Calculated properties

Measurements on RuO4 (monoclinic, C2/c) find a formation enthalpy of -240 kJ/mol, or -0.497 eV/atom (298 K). r²SCAN gives RuO<sub>4</sub> [#15] (without spin polarization) a formation energy from the elements of -0.7 eV atom⁻¹.